{"compound": "Al₂PbTe₄", "space_group": "I422, #97", "method": "r2SCAN+rVV10", "ρ_calc [g/cm³]": 5.72, "E_hull (compound itself excluded from the hull) [meV/atom]": 33, "atomization energy per atom [eV/atom]": 3.44}